Simulation summary

When a two-dimensional (2D) nanosheet of Ge₄NH₄Br is calculated with r²SCAN (remark: doubtful), the CBM depth below vacuum is 3.3 eV.
We ran WC on a two-dimensional (2D) nanosheet of GaCl₃ (gallium(III) chloride) and found that its CBM depth below vacuum is 3.9 eV.